A (110) slab of Co-Pt-Cu-Al compound CoPtCuAl₅ (approx. thickness 8 Å, Ni instead of the outermost Al) was studied in DFT-PBEsol, where its E_vac − EF equals 4.73 eV.
A (100)-oriented surface of Au-Zn-Al compound Au₂ZnAl₂ (Pmmn) (film 10.7 angstroms in thickness) was studied in DFT-HSE06, where its E_vac − EF equals 4.62 eV.
a (111)-oriented L12 Pd₃Ag surface (film 6.8 angstroms in thickness) was studied in rMS-RPBEl, where its E_vac − EF equals 4.90 eV.
The (0001) surface of Mg3YZn3 (P63/m) (11.4 Å film) was studied in DFT-r2SCAN, where its E_vac − EF equals 3.80 eV.